Calculations on the reaction tmeda* → CH3N(CH2)CH2CH2N(CH3)CH3* + H* on Co/Si-terminated CoSi2(110) (tmeda: tetramethylethylenediamine) with harmonic transition-state theory on RPBE//rev-vdW-DF2 yield a log10 of the reverse rate constant in s⁻¹ at 300 °C, per site at unit coverages of 8.6 and a reactive sticking coefficient at 300 °C (log10) of -14.5.

Calculations on Sn substituting for Hf complexed with the Cu interstitial in monoclinic HfO2 (charge 0, spin 1/2, about C1 symmetry, nucleus: Hf with 7 O at 2.02 to 2.26 Å, 3.91 Å from the atom with the most spin) with hybrid DFT (HSE06) (remark: this charge is never the stable one) yield a local spin population from Voronoi analysis of 0.011 electrons and a d contribution to the site's PAW-sphere spin magnetisation of 0.012 electrons.

With DFT (r2SCAN), we obtain for the Ru interstitial in AlAs (in the lowest form on its migration path) (remark: not checked against measurements) a relaxation volume ΔV_rel of the 0 charge state of 6.2 Å^3.

Calculations on the reaction O-H* + WCl6 → O-WCl5* + HCl (first ligand exchange) on α-cristobalite SiO2(101) surface with 4.9 single silanol groups/nm² (1.63 nm² cell) with r²SCAN+rVV10 yield a ZPE correction to the activation energy relative to the adsorbed state of 0.00 eV, a zero-point energy correction to the transition-state energy relative to the separated reactants of 0.01 eV, a ZPE correction to E_ads (before reaction) of 0.01 eV and a zero-point energy correction to the reaction energy (separated reactants to separated products) of -0.12 eV.

Calculations on the reaction Ru(CH3)Cp(CO)2* → Ru(CH2)Cp(CO)2* + H* on Ru(0001) precovered with 6.3 CH3 per nm² (1.59 nm² cell) with harmonic transition-state theory on rev-vdW-DF2 (remark: this method missed its lab check on clean surfaces' barriers; the barrier may be too high, as the path starts above the reactants' lowest state; the layer rearranges into a higher form than its reference, and a lower one may exist; the search may have missed a lower arrangement of the layer; any barrier to entering the layer is left out; may be too fast, as any rise to the separated fragments isn't counted) yield a log10 of the reactive sticking coefficient at 300 °C, neglecting site blocking by the layer of -1.3.

With RPBE, we obtain for diffusion of the Si self-interstitial along the coincidence interface of Si-terminated CoSi2(111) with N-terminated WC-type TaN(0001) (matched at 7:12 surface cells, rotated by 10.9°, TaN strained by -2.2% and -2.2%) (remark: the same calculation in r2SCAN missed its lab check; an idealized interface; a path might leave an antisite behind; the defect's lowest form includes an antisite, and might come apart; a lower structure may exist; the clean interface may be only metastable) a migration barrier in the easiest direction minus the bulk's, plus the segregation energy of -2.25 eV.

With DFT (r2SCAN), we obtain for a Ga atom (bonded to 5 O; to 4 O without the defect; 3.17 Å from the defect) at an O vacancy (charge +2; the missing O was bonded to 2 Ga and 1 Zn; nearest metals Ga at 1.9 Å, Zn at 2.1 Å, Ga at 2.6 Å, Ga at 3.2 Å and Zn at 3.3 Å) in amorphous mixed oxide of indium, gallium and zinc in the atomic proportions 1:3:2 (remark: such values missed their lab check; a learned potential made the glass) a ⁷¹Ga C_Q of -27.7 MHz and an EFG tensor asymmetry of 0.46.

Calculations on layered hexagonal GaN co-doped with 12.5 cat% Mg and 4.17 cat% W, held flat (stress-free, one quasi-random Ga40Mg6W2N48 cell) with DFT (PBEsol) (remark: not checked against measurements) yield a unit-cell dimension a of 3.349 Å and a lattice parameter c of 4.658 Å.

Calculations on C substituting for O complexed with Y substituting for Al in alpha-Al2O3 (R-3c) (charge 0, spin 1, about C1 symmetry, nucleus: Al with 5 O at 1.85 to 2.03 Å and 1 C at 1.93 Å, 1.93 Å from the atom with the most spin) with PBEsol on HSE06 geometries (remark: the isotropic part lacks core polarization) yield an a_iso(²⁷Al) of -23.5 MHz and a b(²⁷Al) = (A_∥ − A_iso)/2 of 1.46 MHz.

With DFT-LDA, we obtain for an NbOI2-type monolayer of TaOClBr (Cl above, Br below) (relaxed from a polar start) (remark: not checked against measurements; it has no polar well) a lattice constant along the metal-oxygen chain axis of 3.820 Å, a lattice constant along the halogen-bridged axis of 6.705 Å, a thickness from atomic positions (z_max − z_min) of 4.02 Å, a M–M bond alternation across the halogen bridges, long minus short of 0.875 Å and an out-of-plane electrostatic potential difference Δφ, vacuum above minus below of -0.423 V.

Calculations on one impact of a neutral 25 eV He atom on p(2×2)-reconstructed Si(100) (initially bare, buckled dimers) after an uptake of 13.5 F atoms nm⁻² (incident along the normal, on a line that passes 0.72 Å from F 1.0 Å above the top and 1.81 Å from Si 0.2 Å below the top, slab at 0 K) with RPBE on r²SCAN geometries (remark: not checked against measurements; one trajectory, not a mean; too near zero to tell its sign) yield an energy of the relaxed post-impact slab and all outgoing species at rest, relative to the initial slab plus the isolated projectile of 0.23 eV.

With binary-encounter-Bethe (BEB) theory on G0W0 levels//ωB97X-D3(BJ), we obtain for gaseous CoCl2Br (name: bromodichlorocobalt) (remark: not checked against measurements) a Maxwellian electron-impact ionization rate coefficient at T_e = 2 eV of 2.5e-16 m³/s, a Maxwellian electron-impact ionization rate coefficient at T_e = 3 eV of 2.5e-15 m³/s, a Maxwellian electron-impact ionization rate coefficient at T_e = 5 eV of 1.8e-14 m³/s and a Maxwellian electron-impact ionization rate coefficient at T_e = 10 eV of 9.4e-14 m³/s.